Simulation summary

Ir6Cu6Al11Ga (Cm, monoclinic), distant dopant pair / HISS / average DOS within approximately ±0.4 eV of the Fermi level 0.061 states/eV per atom
lithium cadmium borate (P-1, triclinic) / HSE06 hybrid DFT / calculated bandgap 4.24 eV
U4ReOsAl6 (P-3m1, trigonal) / rVV10 / average DOS within approximately ±0.4 eV of the Fermi level 1.579 states/eV per atom / DOS spin polarization near EF 52.24 % / maximum site-projected spin moment 2.052 μB
InGaAlAs3 (P3m1, trigonal) / HSE06 hybrid DFT / calculated maximum gap around the Fermi energy 0.985 eV / calculated occupied-unoccupied gap 0.985 eV
MgCd2S3 (Immm), (010) surface, 10.7 Å film / BEEF-vdW / calculated smallest direct gap 1.337 eV
L12 Pd3Sn (Pm-3m, cubic), Lu_Sn defect, doped with 25% lutetium / LAK / calculated occupied-unoccupied gap 0.000 eV
Ag2AlBO4 (I-4, tetragonal), (100) facet, 9.6 Å thick layer / MACE-MPA-0 (machine-learned potential) / E_surf 1.03 J/m^2
ZnCdSe2 (Pmn21, orthorhombic) / B1WC / strong-absorption edge at α = 10 × 10⁴ cm⁻¹ 3.177 eV / RI at 193 nm 2.268 / optical constant k at λ = 193 nm 1.608
platinum(II) sulfide (P42/m, tetragonal), Ag_Pt defect (site 2 of 3), substituted fraction x = 1/16 / HSE06 hybrid DFT (remark: doubtful: it includes the strain energy of another functional's geometry) / ΔE_sub 1.57 eV
Mn4GaAl (Cmmm, orthorhombic), (100) facet, 5.8 Å thick layer / SevenNet-l3i5 (machine-learned potential) / E_surf 1.57 J/m^2
L12 TiPd3, Ru_Ti defect, substituted fraction x = 1/8 / DFT (PBEsol) / average DOS within approximately ±0.4 eV of the Fermi level 0.481 states/eV per atom / DOS spin polarization near EF -14.74 % / total spin magnetic moment of the cell 3.901 μB / maximum site-projected spin moment 2.162 μB
ZrAgAl (P-6m2, hexagonal), (11-20) facet, 6.7 Å thick layer / r²SCAN+rVV10+SOC (remark: doubtful: it includes the strain energy of another functional's geometry) / E_surf 1.90 J/m^2